compound; space group; case; functional; result
LaTa₃O₉; Pnma, No. 62; -; r2SCAN meta-GGA; "B/G 1.83; longitudinal elastic wave velocity (vl) 6.15 km s⁻¹; transverse speed of sound 3.46 km s⁻¹; vm 3.85 km s⁻¹; characteristic Debye temperature Θ 498 K; amorphous limit of the lattice thermal conductivity 1.4 W/m-K"
SrAgIn₃; I4mm, No. 107; -; r2SCAN meta-GGA; "unscreened free-carrier plasma energy ħω_p 5.66 eV; unscreened plasma energy (minimum over polarisation directions) 5.21 eV; energy of the lowest plasmon mode 10.70 eV; −ε′/ε″ (633 nm) 0.32; solar absorptance of an opaque sample 37 %; T_vis of a 10 nm film 25 %"
(NH₄)₂CrF₅·6H₂O; P3̄c1, No. 165; -; r²SCAN+U+rVV10; "magnitude of e²qQ/h at the Cr site 2.09 MHz; max. NQR freq. (Cr) 1.05 MHz; EFG tensor eigenvalue Vzz for O -11.6 ×10²¹ V/m²; EFG asymmetry (O) 0.55; magnitude of e²qQ/h at the O site 7.19 MHz; max. NQR freq. (O) 2.05 MHz"
Mg₃RuPd₂Ga₃; P6̄2m, No. 189; -; r2SCAN meta-GGA; ρ × λ (worst axis) 18.6 ×10⁻¹⁶ Ω m²
Co(H3PO4)2(H2PO4)2; P-1; -; r²SCAN+U+rVV10; "depth of the opposite-spin VBM below the overall VBM 0.55 eV; onset of opposite-spin states above the bottom of the conduction band 1.42 eV"
Zr4BTe4; C2/m; -; r2SCAN meta-GGA; "perceptual lightness L* 70; a* coordinate in CIELAB color space 0.00; b* 3; CIE 1976 a,b chroma 3"
BaYF5; C2/c; -; r2SCAN meta-GGA; B0 78 GPa
Rb₂Pt₃Te₄; Fmmm, No. 69; -; r²SCAN+rVV10; "Rb 4p orbital occupancy per atom 6.0; band center ε_4p − E_VBM of occupied Rb states -12.06 eV; Pt 5d orbital occupancy per atom 9.1; band center ε_5d − E_VBM of occupied Pt states -2.88 eV; Te 5s orbital occupancy per atom 1.8; band center ε_5s − E_VBM of occupied Te states -11.66 eV"
Ba2Ca2Bi2S; I4/mmm; -; HSE06 hybrid DFT; computed band gap Eg 0.99 eV
Sr₂NiPt; R3m, No. 160; -; r²SCAN+rVV10; "Bader partial charge averaged over Sr sites 0.94 e; Bader partial charge averaged over Ni sites -0.41 e; Bader partial charge averaged over Pt sites -1.47 e"
KHgUCl₆; P3̄1c, No. 163; -; r²SCAN+rVV10; largest sphere-integrated spin magnetic moment 1.15 μ_B
Mg₃Zr; P4/mmm, No. 123; -; r2SCAN meta-GGA; average volume per atom 22.2 Å³/atom
Li₂OsBr₆; P3̄1m, No. 162; 189Os Mössbauer spectroscopy; r²SCAN+rVV10; δ(Os) relative to the ¹⁸⁹Ir source 1.15 mm/s
Y5Al3C4; P4/mbm; -; r2SCAN meta-GGA; "Bader partial charge averaged over Y sites 1.69 e; Bader partial charge averaged over Al sites 0.65 e; Bader partial charge averaged over C sites -2.60 e"
Ca2Cu3O4Br2; I4/mmm; -; HSE06 hybrid DFT; computed band gap Eg 2.79 eV
K4CaNp3O12; Im-3m; -; r2SCAN meta-GGA; "B/G 1.87; longitudinal elastic wave velocity (vl) 5.57 km s⁻¹; transverse speed of sound 3.11 km s⁻¹; vm 3.46 km s⁻¹; characteristic Debye temperature Θ 413 K; amorphous limit of the lattice thermal conductivity 1.1 W/m-K"
Fr₂LiMoF₆; Fm3̄m, No. 225; -; r²SCAN+U; asymptotic Curie temperature -1.5 K
Cs₂Hg₂UCl₆; C2/m, No. 12; -; r²SCAN+rVV10; "shortest U–Cl distance 2.63 Å; shortest Hg–Cl distance 3.32 Å; shortest Cs–Cl distance 3.47 Å"
NiRh₃As₂; Ibam, No. 72; -; r2SCAN meta-GGA; "As 4p orbital occupancy per atom 3.4; centroid of the occupied As 4p PDOS (EF = 0) -5.24 eV"
SrPdPtAl₂; P4/nmm, No. 129; -; r2SCAN meta-GGA; "PDOS(EF) of strontium 4d orbitals per eV per atom of Sr 0.44; PDOS(EF) of palladium 4d orbitals per eV per atom of Pd 0.23; PDOS(EF) of platinum 5d orbitals per eV per atom of Pt 0.22; PDOS(EF) of aluminum 3p orbitals per eV per atom of Al 0.53"
Sr3ZnGa2; Cmmm; -; r2SCAN meta-GGA; "absorption cross section per unit volume of a small sphere in water from 400 to 700 nm 32 μm²/μm³; absorption cross section per unit volume of a small sphere in water from 700 to 1350 nm 6.4 μm²/μm³"
La₄AsP₂S; Imma, No. 74; -; r²SCAN+rVV10; "shortest La–P distance 2.99 Å; shortest La–S distance 3.03 Å; shortest La–As distance 3.04 Å"
C₁₇H₁₄S; P1̄, No. 2; -; r²SCAN+rVV10; "ΔE_hull 143 meV per atom; E_coh 5.21 eV atom⁻¹; mass per unit volume 1.39 g/cm3"
Y₂RuAl₃; P6₃/mmc, No. 194; -; r2SCAN meta-GGA; "Bader partial charge averaged over Y sites 1.50 e; Bader partial charge averaged over Ru sites -3.21 e; Bader partial charge averaged over Al sites 0.07 e"